{"formula": "Fe4Ni3PtSi16", "sg": "P-4m2, tetragonal", "xc": "r²SCAN", "K_0 [GPa]": 188}
{"formula": "LaYCo2C2", "sg": "P42/mcm, tetragonal", "xc": "r²SCAN", "K_0 [GPa]": 121}
{"formula": "Mn3Fe", "sg": "P4/mmm, tetragonal", "xc": "r²SCAN", "K_0 [GPa]": 111}
{"formula": "La3Th3PaO13", "sg": "R3m, rhombohedral", "xc": "r²SCAN", "K_0 [GPa]": 161}